formula	case	theory	remark	result
amorphous In-Ga-Zn-O (In:Ga:Zn = 2:3:1)	In atom (bonded to 5 O; 2.70 Å from the defect) at interstitial H (charge +1; as a hydroxyl; nearest metals Zn at 2.5 Å, Ga at 2.6 Å, In at 2.6 Å, In at 2.7 Å and In at 2.7 Å)	LAK on r2SCAN geometries	such values missed their lab check, which had only other elements; a learned potential made the glass	quadrupole coupling C_Q of ¹¹⁵In 113 MHz
amorphous indium gallium oxide with an atomic In:Ga ratio of 3:1	In atom (bonded to 6 O; 3.92 Å from the defect) at an O vacancy holding one H (charge +1; as H on metal; the missing O was bonded to 3 In and 1 Ga; nearest metals In at 2.0 Å, In at 2.1 Å, Ga at 2.1 Å, In at 2.7 Å and Ga at 3.7 Å)	r²SCAN	such values missed their lab check, which had only other elements; a learned potential made the glass; the sign means little, as η is near 1	quadrupole coupling C_Q of ¹¹⁵In -175 MHz; field-gradient asymmetry η 0.95